{"formula": "RaBrCl", "sg": "Pnma, No. 62", "xc": "r²SCAN with spin–orbit coupling", "VB spin splitting [meV]": 0.00, "linear spin-splitting coefficient for holes [eV Å]": 0.00, "conduction band spin-splitting energy [meV]": 0.00, "spin-splitting strength α in the conduction band [eV Å]": 0.00}
{"formula": "Ga2PbSb2O7", "sg": "R32, No. 155", "xc": "r²SCAN shifted to the HSE06 gap with spin–orbit coupling", "refractive index perpendicular to the c axis at 589 nm": 2.08, "n_c(589 nm)": 2.01}
{"formula": "IrCuAsO6", "sg": "P-31c, No. 163", "xc": "r2SCAN", "E_form [eV/atom]": -0.91}
{"formula": "Ru2Si", "sg": "I4/mmm, No. 139", "xc": "r2SCAN", "remark": "metallic, and in good metals electrons carry most of the heat", "K/G": 1.83, "compressional wave velocity [km/s]": 7.07, "transverse elastic wave velocity v_t [km/s]": 3.97, "mean sound speed [km/s]": 4.42, "T_Debye [K]": 562, "κ_ph,min [W/(m·K)]": 1.5}